First-principles data

According to r2SCAN+rVV10, substrate-free 1L 1T-PtSe₂ containing an intralayer Fe interstitial (remark: not checked against measurements) has a binding energy of the free neutral atom to the sheet (positive if bound) of 3.22 eV. According to r2SCAN+rVV10, an adsorbed titanium atom on freestanding single-layer WSe₂ (2H phase) under a biaxial tensile strain of 2% (remark: not checked against measurements) has a binding energy of the free neutral atom to the sheet (positive if bound) of 2.66 eV. According to HSE06, an adatom of K on free-standing monolayer 1T-SnSe2 (remark: depends on the cell's size; not checked against measurements) has a binding energy of the free neutral atom to the sheet (positive if bound) of 2.63 eV.